Simulation summary

* amorphous Si3N4 film surface with NH2 and NH site densities of 4.3 and 4.3 nm⁻², respectively, RuO4 adsorbed on a full inhibitor layer of benzotriazole (bound by benzotriazole + NH2* → C6H4N3* + NH3; 3.4 per nm²), 1.16 nm² surface unit cell: r2SCAN+rVV10 (remark: one patch of a glass that a learned potential made; the slab has a lower form) closest approach of the molecule's O to any surface Si atom 2.83 Å, precursor Ru height above the top non-hydrogen atom of the undisturbed layer -2.7 Å, sum of the Bader net atomic charges over the adsorbed molecule -0.21 e
* dissociation of gaseous CFBrI⁺ into CFBr and I⁺: ωB97M-V//ωB97X-D3(BJ) (remark: not checked against measurements) energy change on dissociation at 0 K 3.72 eV
* regular O atom near the a-Al2O3/a-InGaZnO4 interface, 2.5 Å into the amorphous InGaZnO4 from interface 2, total charge +1, reaction: O-H → H on another O, sought towards the channel's middle: HSE06 hybrid DFT (remark: one path at one site in one model; not checked against measurements) Ea (forward) 0.13 eV, back-reaction barrier, Eb,rev 0.59 eV, EFS − EIS -0.46 eV
* gas-phase reaction In(NEt2) → InH + EtN=CHMe: ωB97M(2)//PBE0-D3(BJ) (remark: not checked against measurements; the saddle lies below the separated products) ΔH^‡(298 K), single step 122.1 kJ/mol